| Formula | System | Theory | Remark | Cl-H separation at the saddle point for the dissociating bond [angstrom] | Magnitude of the imaginary vibrational wavenumber at the saddle point, slab kept rigid [1/cm] | q_Bader(ads) at the TS [e] | Zero-point energy contribution to the forward activation barrier [eV] |
|---|---|---|---|---|---|---|---|
| HCl(ad) → Cl(ad) + H(ad) on the Si-terminated Mo₃Si(110) slab pre-dosed with 11.8 O per nm² | A = 1.35 nm² | rev-vdW-DF2 | the layer has a lower arrangement that the search missed; the surface itself rearranges | 1.56 | 950 | -0.29 | -0.10 |